Calculated properties

CdPt5As (P4/mmm)
functional: DFT (PBEsol)
lowest optical phonon at the zone centre (negative if imaginary): 68.89 cm⁻¹

Cu3Ga3SiSe8 (P-4)
functional: hybrid DFT (HSE06)
lowest optical phonon at the zone centre (negative if imaginary): 58.22 cm⁻¹

Sr2Cu2HfSe5 (C2/m)
functional: DFT (PBEsol)
lowest optical phonon at the zone centre (negative if imaginary): 44.50 cm⁻¹

Ti4AgAl5 (P4/mmm, no. 123)
functional: DFT (PBEsol)
lowest optical phonon at the zone centre (negative if imaginary): 64.81 cm⁻¹
resistivity from phonons at 300 K (in the basal plane): 23.60 μΩ cm
resistivity from phonons at 300 K (along c): 58.30 μΩ cm
electron-phonon coupling constant λ: 0.417
electrons' mean free path at 300 K: 4.398 nm

CuNb2S5O (P1), +4.5% uniaxial strain along [010], other dimensions held
functional: DFT (r2SCAN)
lowest optical phonon at the zone centre (negative if imaginary): 87.37 cm⁻¹

MnGa (P213, no. 198), at 10 GPa
functional: DFT (r2SCAN)
lowest optical phonon at the zone centre (negative if imaginary): 74.52 cm⁻¹

ordered Mg0.75Hg0.25S (Cmmm, no. 65)
functional: PET-OMat-S (machine-learned potential)
lowest optical phonon at the zone centre (negative if imaginary): 59.71 cm⁻¹

MgZrRu4 (F-43m)
functional: hybrid DFT (HSE06)
lowest optical phonon at the zone centre (negative if imaginary): 32.84 cm⁻¹

InAl2BN4 (P-42m, no. 111), +3.6% uniaxial strain along [001]
functional: DFT (PBEsol)
lowest optical phonon at the zone centre (negative if imaginary): 202.7 cm⁻¹
mean lattice thermal conductivity at 300 K: 41.69 W/(m K)
lattice thermal conductivity across the c axis at 300 K: 44.03 W/(m K)
lattice thermal conductivity along the c axis at 300 K: 37.02 W/(m K)
mean lattice thermal conductivity at 300 K with a single isotope of each element: 42.02 W/(m K)

SrB2C2 (I4/mcm)
functional: DFT (LDA)
lowest optical phonon at the zone centre (negative if imaginary): 145.6 cm⁻¹

BaIr2Sb2 (I4/mmm, no. 139)
functional: HISS
lowest optical phonon at the zone centre (negative if imaginary): 72.95 cm⁻¹

HfSSe (P63mc, no. 186)
functional: rVV10
lowest optical phonon at the zone centre (negative if imaginary): 17.61 cm⁻¹

Pd2Au (I4/mmm)
functional: EAM (force field)
lowest optical phonon at the zone centre (negative if imaginary): 91.59 cm⁻¹

SrCuPb (I41md, no. 109)
functional: hybrid DFT (HSE06)
lowest optical phonon at the zone centre (negative if imaginary): 46.58 cm⁻¹

AgBiF4 (I41/amd, no. 141), +1.6% biaxial strain in the (001) plane
functional: PET-MAD-S 1.6 (machine-learned potential)
lowest optical phonon at the zone centre (negative if imaginary): 50.22 cm⁻¹

ordered In0.4Ga0.4Al0.2P (R3m, no. 160)
functional: PET-OMAD-S (machine-learned potential)
lowest optical phonon at the zone centre (negative if imaginary): 40.10 cm⁻¹
mean lattice thermal conductivity at 300 K: 27.04 W/(m K)
lattice thermal conductivity across the c axis at 300 K: 31.05 W/(m K)
mean lattice thermal conductivity at 300 K with a single isotope of each element: 27.41 W/(m K)